Computed values

With r2SCAN meta-GGA, we obtain for germanium telluride (GeTe) (space group #160) (polar rhombohedral structure, in compression along [0001], other stresses relaxed) a small-strain Young's modulus of 25 GPa.

Calculations on barium zirconate (BaZrO3) (space group #221) (cubic perovskite, ideal tensile test along [100], cell free to relax under zero stress in the other components) with r2SCAN meta-GGA yield a small-strain Young's modulus of 284 GPa.